{"compound": "amorphous HfO2 with 6.7 OH/nm²", "system": "reaction O-[C6H11]* + MoO2Cl2 → O-MoOCl2(O[C6H11])* at a full inhibitor layer of 3-hexyne (bound by hexyne + H* → C6H11*; 2.5 per nm²), 1.19 nm² cell", "method": "rev-vdW-DF2//r2SCAN+rVV10", "remark": "not checked against measurements; one patch of a glass that a learned potential made", "reaction energy to the adsorbed products, relative to the separated reactants [eV]": -1.05}
{"compound": "Mo(NH2)F5* → Mo(NH2)F4* + F* on the Mo/N-terminated β-Mo2N(001) surface", "method": "RPBE//rev-vdW-DF2", "E_a from the adsorbed reactant [eV]": 0.67}
{"compound": "removal of SH from gaseous Ta(SH)5 to leave Ta(SH)4", "method": "r2SCAN-D4//ωB97X-D3(BJ)", "remark": "not checked against measurements", "BDE(0 K) [eV]": 2.55}
{"compound": "gaseous GeF4(NH3)", "system": "name: amminetetrafluorogermanium", "method": "ωB97X-D3(BJ)", "centre-to-ligand Ge–F distance [Å]": 1.725, "distance between Ge and N [Å]": 2.116, "smallest fluorine–germanium–fluorine angle [deg]": 97, "maximum bond angle θ(F-Ge-F) [deg]": 119, "narrowest F–Ge–N angle [deg]": 83, "largest angle subtended at Ge by F and N [deg]": 180}
{"compound": "germanium (Ge)", "system": "interstitial vanadium diffusion, path: the lowest for long-range travel, charge +1", "method": "hybrid DFT (HSE06)", "remark": "a doubtful electronic state; the same calculation in r2SCAN missed its lab check", "pressure derivative of the migration barrier, dE_m/dP [Å³]": 8.1, "strain derivative of the migration barrier for biaxial strain in the (001) plane (tensile positive), minimum over orientations [meV/%]": -49, "rate of change of the diffusion barrier with equibiaxial tensile strain in the (001) plane, highest value over orientations [meV/%]": -47, "min. dE_m/dε over orientations (uniaxial stress ∥ [110], tensile ε > 0) [meV/%]": -40, "(∂E_m/∂ε)_max over orientations, uniaxial stress along [110], tension positive [meV/%]": -8}
{"compound": "wet-etch step in which HF in water breaks the Si-N bond of the SiCN cluster model Si(NH2)3-NHSi(CH3)3", "system": "3 further explicit waters, etchant at 1 mol/L, associative path", "method": "B3LYP-D4/C-PCM", "remark": "this method missed its lab check; probably overstates the barrier, as another protonated group would leave first; ωB97M-V's Si-N barriers are far below those from measured etch rates", "rise in G at 25 °C evaluated between the same two points as the ωB97M-V barrier [kJ mol⁻¹]": 44.3}
{"compound": "the gas-phase dissociative ionization e⁻ + Hdmap → dmap + H⁺ + 2 e⁻", "system": "parent molecule: 1-dimethylamino-2-propanol, dmap: 1-dimethylamino-2-propoxyl radical", "method": "r2SCAN-D4//ωB97X-D3(BJ)", "thermodynamic threshold energy at 0 K [eV]": 17.64}
{"compound": "ZrO2:Ce (Pca2₁, Ce on 25% of cation sites)", "system": "stress-free, one quasi-random Zr24Ce8O64 cell, uniform polarization reversal through the tetragonal structure", "method": "r2SCAN+rVV10", "remark": "the polar phase is strongly distorted", "average volume per cation in the transition-state structure [Å³]": 35.71, "calculated band gap E_g (at the transition state) [eV]": 2.3}
{"compound": "amorphous multicomponent oxide with In, Ga and Zn cations in a mole ratio of 4:2:3", "system": "Zn atom (neighbours O at 1.94, 2.06 and 2.08 Å; H at 1.63 Å; nearest metal In at 3.13 Å; 1.63 Å from the defect) at interstitial H (charge -1; as H on metal; nearest metals Zn at 1.6 Å, In at 1.9 Å, In at 2.4 Å, In at 3.1 Å and In at 3.2 Å)", "method": "LAK on r2SCAN geometries", "remark": "such values missed their lab check; a learned potential made the glass; usually not the lowest form at this charge; includes a lasting rearrangement of the glass", "QCC C_Q for Zn-67 [MHz]": -19.6, "EFG asymmetry parameter η": 0.49}
{"compound": "rutile modification of TiO2", "system": "(101) film at +1% biaxial strain, space group P1", "method": "DD-PBE0 on r2SCAN+rVV10 geometries", "remark": "not checked against measurements; its symmetry isn't settled", "calculated band gap E_g [eV]": 3.0}
{"compound": "clean molybdenum (110) surface", "system": "reaction tBuCOOH → C5H9O2* + H* (by C-H scission; tBuCOOH = pivalic acid), 1.12 nm² cell, gas at 10 Pa", "method": "transition-state theory on optB88-vdW//r2SCAN+rVV10", "remark": "r2SCAN+rVV10 missed its lab check on sticking probabilities; with estimated vibrations", "log k (base 10, k in s⁻¹) for the surface reaction from the adsorbed state at 250 °C": 5.2}
{"compound": "gaseous TaCl4(SMe)⁺", "system": "doublet, cation of: tetrachloro(methanethiolato)tantalum", "method": "ωB97X-D3(BJ)", "ZPE [eV]": 1.202}
{"compound": "an adlayer of OH on Si-terminated IrSi(011) (axes b < a < c)", "system": "1.57 nm² cell", "method": "optB88-vdW//rev-vdW-DF2", "remark": "not checked against measurements; the surface itself rearranges; at best metastable in rev-vdW-DF2; lies above a mixture of thinner and denser layers in rev-vdW-DF2; may be far too high, as forms that rebuild the surface were set aside", "adlayer formation energy per adsorbate at 7.6/nm², with gaseous H2O and H2 as reference states [eV]": -0.97}
{"compound": "adsorbate-free Co(0001)", "system": "O atom (bonded to H and C, and to Co of the surface) of intact adsorbed EtOH, coverage 1.19 per nm²", "method": "PBEsol ΔSCF on r2SCAN+rVV10 geometries", "O 1s core-electron binding energy (CEBE) from E_F on a scale anchored to one measured line [eV]": 533.08}
{"compound": "a 5-atom Ni cluster on α-cristobalite SiO2(101) with 4.9 F per nm²", "system": "lowest form found, unreacted with the surface", "method": "r2SCAN+rVV10", "remark": "this method missed its lab check; an atom lies within the surface; includes the cost of raising sunken adatoms to the surface", "binding energy per atom relative to isolated adatoms (positive = bound) [eV]": 1.66, "energy required to detach a single atom from the cluster onto the bare surface as an isolated adatom [eV]": 2.49}
{"compound": "CH2CHCCH adsorbed on the Ir(211) surface", "method": "RPBE//rev-vdW-DF2", "remark": "the same calculation in rev-vdW-DF2 missed its lab check", "E_ads (negative if bound) [eV]": -2.85, "E_f (vs. CH4(g), H2(g)) [eV]": 4.27}